First-principles data

* N-decorated Σ3(111)/[1-10] coherent twin GB in fcc-Ir, interstitial, 1.3 solute atoms per nm²: LAK + Landauer transport (remark: the same calculation in r2SCAN missed its lab check on pure metals' clean boundaries; may not be converged) excess specific resistance relative to the clean boundary 0.0817 fΩ m², RA product 0.181 fΩ m², mean electron reflectivity 25.2 %, G/A (Landauer) 1.391 ×10¹⁵ S/m²